Simulation summary

rev-vdW-DF2 predicts that the H-transfer step from adsorbed WH2 to the W(110) surface, WH2* → WH* + H* has a TS W···H distance (bond cleavage) of 2.55 Å, a ν‡ (magnitude of the imaginary frequency, fixed slab) of 122 cm-1, a q_Bader(ads) at the TS of -0.70 e and a zero-point energy correction to the forward activation energy of -0.08 eV.